CuPdTe3 [P3m1] (no spin) was studied in r²SCAN+rVV10, where its cell volume per atom equals 25 Å^3/atom.
Li6Ni3Fe5CrO15 [P-1] was studied in r²SCAN+U, where its decomposition energy (negative if stable) equals 18 meV per atom.